{"compound": "ordered Mg0.5Zn0.5Te", "space_group": "Cm", "method": "r2SCAN+rVV10", "Mg RMS displacement per axis at 298 K [Å]": 0.138, "Zn RMS displacement per axis at 298 K [Å]": 0.135, "Te RMS displacement per axis at 298 K [Å]": 0.121}
{"compound": "La2OSeF2", "space_group": "R-3m", "system": "F-on-Se antisite (FSe), under the most favorable growth conditions for the defect", "method": "r2SCAN with HSE06 band edges", "remark": "further charges may be stable", "defect formation energy at mid-gap [eV]": 0.25}
{"compound": "film of orthorhombic TlI(010) on SiC(111)B [F-43m]", "method": "r2SCAN+rVV10", "work of separation W_sep [J/m²]": 0.63, "interfacial dipole shift [eV]": -0.66}
{"compound": "Cs4PtP2", "space_group": "R-3m", "method": "r2SCAN+rVV10 shifted to the HSE06 gap", "optical absorption coefficient for vertical transitions at a wavelength of 589 nm [per μm]": 46}
{"compound": "WMo2Se4S2", "space_group": "P3m1", "system": "valence-band holes", "method": "r2SCAN+SOC", "remark": "The undoped crystal's own electrons and holes change the coefficient by 10 μV/K or more up to 10¹⁹ per cm³ at 900 K, and the second set's often at heavier doping and lower temperature too. Those values hang on the gap, and on giving electrons and holes the same relaxation time. r2SCAN usually makes a gap too narrow. HSE06 gives these bands a gap of 1.13 eV", "maximum S²σ/τ at 300 K [×10¹⁰ W/(m K² s)]": 6.7, "maximum S²σ/τ at 600 K [×10¹⁰ W/(m K² s)]": 19, "maximum S²σ/τ at 900 K [×10¹⁰ W/(m K² s)]": 34}
{"compound": "Ruddlesden-Popper Ca3Ti2O7", "system": "Ti-on-Ca antisite (TiCa), Wyckoff position 8b at (0.19, 0.24, 0.08)", "method": "r2SCAN with HSE06 band edges", "remark": "further charges may be stable", "trap depth Ec − Et (1+/2+) [eV]": 0.16}
{"compound": "Ti2NbMo", "space_group": "F-43m", "method": "r2SCAN meta-GGA", "shear modulus [GPa]": 26.4, "Young's modulus E [GPa]": 75.1, "A^U": 1.5}
{"compound": "Sc4Ir2Au", "space_group": "R-3m", "system": "193Ir Mössbauer spectrum", "method": "r2SCAN meta-GGA", "Mössbauer quadrupole splitting of iridium [mm/s]": 0.22, "EFG tensor eigenvalue Vzz for Ir [×10²¹ V/m²]": 1.40, "EFG asymmetry parameter η at the Ir site": 0.00}